DFT results

crystal  symmetry  case  method  remark  length of the most stretched Al–N bond at 0% shear strain [Å]  length of the most stretched Al–N bond at 1.4% shear strain [Å]  length of the most stretched Al–N bond at 3.5% shear strain [Å]  length of the most stretched Al–N bond at 7% shear strain [Å]  length of the most stretched Al–N bond at 10.5% shear strain [Å]  length of the most stretched Al–N bond at 14% shear strain [Å]
aluminium nitride (AlN)  P6_3mc, #186  ordered alloy with C substituting for 1 of 8 Al atoms, wurtzite structure, neutral Al7CN8 cell of symmetry Cm, in shear on (10-10) along [-12-10], other stresses relaxed  DFT (r2SCAN)  the cell distorts with no load, and only one orientation of that was followed  2.002  2.003  2.005  2.014  2.029  2.050